{"compound": "ZrV2WN2", "space_group": "Pmma", "method": "r2SCAN+SOC", "density of states within about 0.4 eV of the Fermi level [states/eV per atom]": 0.481}